Computed values

Crystal; Space group; Case; Theory; Work function φ [eV]
MgPtIn; Pnma, #62; (011) surface plane; r2SCAN+rVV10; 3.57
ScNi2Ge3; I4/mmm, #139; (001) surface plane, ISPIN = 1; r²SCAN; 4.94
TaNb2O6; P42/mnm, #136; (110) surface plane; GGA-PBEsol; 4.03
Ta4MoFe; P4/mmm, #123; (102) surface plane; r²SCAN; 4.20
Y4In2O; P21/m; (010) surface; r²SCAN; 2.68
ThZn2; P6/mmm, #191; (11-22) surface plane; r2SCAN+rVV10; 3.52
Ti2Be2Ga; P4/mbm, #127; (210) surface plane; r²SCAN; 4.65
Sc2C; P-3m1; (01-12) surface; r²SCAN; 3.13
ordered Hf0.5Ti0.5Se2; P2/m, #10; (100) surface plane; optB86b-vdW; 5.52
La4AsTe3; Cmmm, #65; (201) surface plane; r²SCAN; 2.74
tetragonal Mo5Si3; I4/mcm, #140; (411) surface plane; r²SCAN; 4.35
Y6Ga3O2; I4/mmm, #139; (001) surface plane; r2SCAN+rVV10; 2.85